First-principles data

Calculations on an F atom (in ClF, which has no bond to the surface; bonded to Cl; accepting an H bond from O) of reacted ClF3 (split into ClF (with no bond to the surface) and 2 × F (on Hf)) on HfO2 (amorphous, 6.7 surface OH per nm²) (surface coverage 0.84 nm⁻²) with HSE06 ΔSCF on r2SCAN+rVV10 geometries (remark: not checked against measurements; one small patch, and a learned potential made the glass; other products may be lower; less sure, as electrons probably drifted into a level that the hole pulls down) yield a F 1s binding energy shift with respect to the mean F bonded to Cl in the free ClF3 molecule (3 atoms) of -3.39 eV.